Simulation summary

Calculations on infinite-layer SrCuO₂ (P4/mmm) (+1.6% biaxial strain in the (001) plane, other dimensions held) with PET-OMAD-S (machine-learned potential) yield an E_strained − E_unstrained of 7.577 meV per atom and an average of the two in-plane principal stresses (tension taken as positive) of 5.665 GPa.
With SevenNet-0 (machine-learned potential), we obtain for Pb₅Se₄Te (R3̄m) (+1% biaxial strain in the (0001) plane) an E_strained − E_unstrained of 0.844 meV per atom and an average of the two in-plane principal stresses (tension taken as positive) of 0.431 GPa.
With rVV10, we obtain for Hf₂TiS₆ (P3̄m1) (-2% biaxial strain in the (0001) plane) an E_strained − E_unstrained of 9.119 meV per atom and an average of the two in-plane principal stresses (tension taken as positive) of -3.479 GPa.
Calculations on CdZn₄Se₅ (R3m) (-2.25% biaxial strain in the (0001) plane) with r2SCAN yield an E_strained − E_unstrained of 9.253 meV per atom and an average of the two in-plane principal stresses (tension taken as positive) of -2.837 GPa.
With r2SCAN-L, we obtain for wurtz-kesterite Ag₂ZnSiS₄ (+3% biaxial strain in the (010) plane) an E_strained − E_unstrained of 9.443 meV per atom and an average of the two in-plane principal stresses (tension taken as positive) of 2.476 GPa.
With vdW-DF3-opt2, we obtain for InAl₅N₄As₂ (R3) (+2.4% biaxial strain in the (0001) plane) an E_strained − E_unstrained of 13.46 meV per atom and an average of the two in-plane principal stresses (tension taken as positive) of 5.473 GPa.
With PET-OMat-S (machine-learned potential), we obtain for Ba₂HfZrO₆ (P4/mmm) (-1.6% biaxial strain in the (001) plane) an E_strained − E_unstrained of 8.440 meV per atom and an average of the two in-plane principal stresses (tension taken as positive) of -5.825 GPa.
Calculations on MgCdTe2 (R3m) (-3% uniaxial strain along [0001]) with PET-OMAD-S (machine-learned potential) yield an E_strained − E_unstrained of 3.987 meV per atom and a σ_uniaxial (tensile > 0) of -1.268 GPa.
Calculations on YLuV2Se8 (I-4) (+1.5% biaxial strain in the (001) plane, other dimensions held) with PBEsol yield an E_strained − E_unstrained of 5.016 meV per atom and an average of the two in-plane principal stresses (tension taken as positive) of 2.175 GPa.
With r2SCAN, we obtain for Lu₂InSn₃O₆ (C2/m) (-3% biaxial strain in the (010) plane) (remark: doubtful) an E_strained − E_unstrained of 22.40 meV per atom.
With WC, we obtain for rocksalt strontium oxide (+2.4% shear strain between [001] and [110]) an E_strained − E_unstrained of 1.653 meV per atom and a τ_shear of 1.316 GPa.
Calculations on GeS2 (Fdd2) (-0.8% uniaxial strain along [010]) with PET-OMAD-S (machine-learned potential) yield an E_strained − E_unstrained of 0.293 meV per atom and a σ_uniaxial (tensile > 0) of -0.398 GPa.
With rVV10, we obtain for Bi₄SOSe₂Cl₄ (Cm) (+4.5% uniaxial strain along [001]) an E_strained − E_unstrained of 1.868 meV per atom and a σ_uniaxial (tensile > 0) of 0.595 GPa.
With r2SCAN+D3(BJ), we obtain for gamma-indium monoselenide (-3% uniaxial strain along [1-100], other dimensions held) an E_strained − E_unstrained of 6.110 meV per atom and a σ_uniaxial (tensile > 0) of -2.248 GPa.
With MACE-MPA-0 (machine-learned potential), we obtain for PdNiO₂ (R3̄m) (+0.5% biaxial strain in the (0001) plane) an E_strained − E_unstrained of 0.297 meV per atom and an average of the two in-plane principal stresses (tension taken as positive) of 0.839 GPa.
Calculations on cubic silicon nitride (+5.4% shear strain between [001] and [110]) with PBEsol yield an E_strained − E_unstrained of 25.00 meV per atom and a τ_shear of 17.86 GPa.